hexafluoroacetylacetone (enol) adsorbed on hydroxylated monoclinic HfO2(-111), with 2.3 terminal OH and 2.3 bridging OH per nm² (coverage 0.76 per nm², reacted: split into C5HO2F6 (on Hf) and H (on O), 1 O-H bond opened) was studied in RPBE-D3//r²SCAN+rVV10 (remark: not checked against measurements; other products may be lower), where its energy of reactive adsorption from the gas phase, negative for exothermic adsorption equals -1.66 eV. Within r2SCAN, an O atom (bonded to 1 In, 2 Ga and 1 Zn; 2.68 Å from the defect) at an O vacancy holding one H (charge +1; as H on metal; the missing O was bonded to 2 In and 2 Zn; nearest metals Zn at 1.7 Å, Zn at 2.0 Å, In at 2.1 Å, In at 3.0 Å and In at 3.5 Å) in a-InGaZnO4 (cooling rate 270 K/ps) (remark: not checked against measurements; a learned potential made the glass; without the cell's charged background, about 0.2 eV higher per unit of positive charge; with the core hole its sign may differ) is found to have an initial-state O 1s core-level shift (CLS) from the mean O binding energy in the defect-free film of 0.31 eV and an initial-state ΔBE(O 1s) vs. the same atom without the defect of 0.22 eV. Within optB88-vdW//rev-vdW-DF2, RuOF4* on Ru(0001) (remark: the same calculation in rev-vdW-DF2 missed its lab check on binding energies) is found to have a ΔG of adsorption at 200 °C and a pressure of 10 Pa, harmonic adsorbate model of -3.35 eV, a ΔG of adsorption at 300 °C and a pressure of 10 Pa, harmonic adsorbate model of -3.08 eV and a ΔG of adsorption at 400 °C and a pressure of 10 Pa, harmonic adsorbate model of -2.82 eV. The reaction WCl4* + H2 → WHCl3* + HCl on amorphous Si3N4 slab with NH2 and NH densities of 4.3 and 4.3 nm⁻² bearing the N-WCl4* species left when WCl5 reacts with N-H* and gives off HCl (surface cell area 1.16 nm²) was studied in rev-vdW-DF2//r²SCAN+rVV10 (remark: not checked against measurements; its edge-sharing tetrahedra may be unusually reactive; one patch of a glass that a learned potential made; the slab has a lower form), where its activation barrier relative to the adsorbed state equals 1.16 eV, its saddle-point energy relative to the isolated reactants equals 1.13 eV, its ΔE, separated reactants → adsorbed products equals 0.75 eV, its ΔEr for non-interacting reactants going to non-interacting products equals 1.22 eV and its by-product desorption energy equals 0.47 eV. One NH3 molecule in amorphous SiO2 of ordinary density, built by bond switching (at one cell's bottleneck, in a ring of 7 Si and 7 O atoms, centred 2.33 Å from the nearest atom of the undisturbed glass, closest contact H to O 1.99 Å, at the transition state) was studied in r²SCAN+rVV10 (remark: the glass is a bond-switching model), where its harmonic vibrational frequency of the guest's 7th highest mode with the glass atoms frozen equals 490 cm^-1, its harmonic vibrational frequency of the guest's 8th highest mode with the glass atoms frozen equals 360 cm^-1, its harmonic vibrational frequency of the guest's 9th highest mode with the glass atoms frozen equals 290 cm^-1, its harmonic vibrational frequency of the guest's 10th highest mode with the glass atoms frozen equals 280 cm^-1 and its harmonic vibrational frequency of the guest's 11th highest mode with the glass atoms frozen equals 200 cm^-1. Within r²SCAN ΔSCF on r²SCAN+rVV10 geometries, an O atom (in C3H7O; bonded to C, and to Si of the surface) of reacted acetone (turned into C3H7O (with H from the slab, on Si)) on dimerized Si(100) (2×1) fully covered by OH/H pairs, one per dimer, with the OH groups in line along one side of the row (at a coverage of 0.85/nm²) (remark: not checked against measurements; other products may be lower) is found to have a core-level O 1s binding-energy shift (relative to O bonded to C in gaseous acetone) of -1.97 eV, an initial-state part of the O 1s shift (relative to O bonded to C in gaseous acetone) of 0.38 eV and a final-state (screening) part of the O 1s shift (relative to O bonded to C in gaseous acetone) of -2.35 eV. (cyclopentadienyl)tris(dimethylamido)hafnium adsorbed on a full inhibitor layer of 2,2,6,6-tetramethyl-3,5-heptanedione (enol) (bound by Hthd → C11H19O2* + ½ H2; 1.3 per nm²), less one molecule per cell, on bare Cu(111) surface (supercell area 1.48 nm², p_gas = 10 Pa) was studied in transition-state theory on optB88-vdW//r²SCAN+rVV10 (remark: not checked against measurements; with estimated vibrations), where its log₁₀ of the equilibrium fractional surface coverage of the undissociated molecule at 250 °C, reactions excluded equals -1.0. Within LAK on r²SCAN geometries, an H atom (of a hydroxyl; nearest O at 0.996 and 1.78 Å; its O has In at 2.24 Å (which has 6 O), In at 2.26 Å (6 O), In at 2.27 Å (6 O)) at interstitial H (charge -1; as a hydroxyl; nearest metals In at 2.9 Å, In at 2.9 Å, In at 2.9 Å, In at 3.0 Å and In at 3.0 Å) in amorphous-phase In2O3 (remark: such values missed their lab check, which had only other elements; a learned potential made the glass; it may ionize in a larger cell; metals trap two of the electrons, and in HSE06 such forms are almost never as stable as charge +1; includes a lasting rearrangement of the glass) is found to have a ²H quadrupole coupling C_Q (eQV_zz/h) of 0.205 MHz and a quadrupole asymmetry parameter η of 0.01. Pca2₁ Hf0.5Zr0.5O2 with 12.5% Yb on cation sites, compensated by vacancies on 3.12% of O sites (zero stress, single Hf14Zr14Yb4O62 SQS, single domain, axis 1 ∥ long axis, axis 3 ∥ P (fluorite reference)) was studied in PBEsol (remark: not checked against measurements), where its C44 equals 69 GPa, its C55 equals 59 GPa and its C66 equals 94 GPa. one F atom replacing one O atom in amorphous In-Ga-Zn oxide (In:Ga:Zn atomic ratio 5:1:6) (O site with Ga–O = 1.84 Å and In–O = 2.06, 2.16 Å before defect formation, EF = E_CBM, chemical potentials from ½F2 and ½O2) was studied in HSE06 (relaxed in HSE06) (remark: a learned potential made the glass; not checked against measurements; one site in one model; includes a lasting rearrangement of the glass), where its defect formation energy, q = +1 equals -0.89 eV and its defect formation energy, q = -1 equals 0.69 eV. the Ti–Tl pair (neutral atoms, isolated) (lowest-lying state found, central collision (b = 0), energy in the centre-of-mass frame) was studied in scalar-relativistic CCSD(T) (remark: not checked against measurements; lacks spin-orbit coupling, which matters here), where its apsis of the collision at 1 eV equals 2.220 Å, its apsis of the collision at 3 eV equals 2.037 Å, its apsis of the collision at 10 eV equals 1.756 Å, its apsis of the collision at 30 eV equals 1.463 Å and its apsis of the collision at 100 eV equals 1.148 Å. The reaction O-H* + RuCpEt(CO)2 → O-Ru(C5H5)(CO)2* + C2H6 (RuCpEt(CO)2 = dicarbonyl(cyclopentadienyl)(ethyl)ruthenium) on amorphous TiO2 with 4.1×10¹⁴ OH/cm² (supercell area 1.46 nm², p_gas = 10 Pa) was studied in transition-state theory on optB88-vdW//r²SCAN+rVV10 (remark: r2SCAN+rVV10 missed its lab check on sticking probabilities; one patch of a glass that a learned potential made), where its log10(r_net / s⁻¹) per site at 150 °C, competing reactions neglected equals -0.1, its log10(r_net / s⁻¹) per site at 250 °C, competing reactions neglected equals -0.4, its log10(r_net / s⁻¹) per site at 350 °C, competing reactions neglected equals -0.6 and its log10(r_net / s⁻¹) per site at 450 °C, competing reactions neglected equals -0.7. Within PBEsol ΔSCF on r²SCAN geometries, a nearest-neighbor H_i–P_Si pair in sinoite (disilicon dinitride oxide) (charge 0, atom: O with 1 P at 1.61 Å and 1 Si at 1.65 Å, 1.6 Å from the defect) (remark: such values missed their lab check) is found to have a ΔBE(O 1s) vs. defect-free bulk of 0.16 eV. Within B3LYP-D4/C-PCM, the fifth transition state in the aqueous cleavage of the Si-N bond of Si(SiH3)(NH2)2-NHSiH3 (a cluster model of silicon-rich nitride) by water (helped by H3PO4) (3 further explicit waters, etchant at 1 mol/L, associative path; at this point: Si-N breaks) is found to have a Si–N_LG distance (LG: leaving group) of 2.422 Å and a magnitude of the imaginary wavenumber of 83 cm^-1. the loss of one H atom from adsorbed CHOH to the Mo(110) surface, leaving HCO* and H* was studied in optB88-vdW//rev-vdW-DF2 (remark: the same calculation in rev-vdW-DF2 missed its lab check), where its ETS − EIS, with the adsorbed reactant as initial state equals 0.67 eV. CoCp(CO)2 adsorbed on bare α-Al2O3(0001) (not dissociated, surface concentration 0.73E14 cm-2) was studied in ωB97M-V//r²SCAN+rVV10 (remark: not checked against measurements), where its E_ads (negative for stable adsorption) equals -1.46 eV.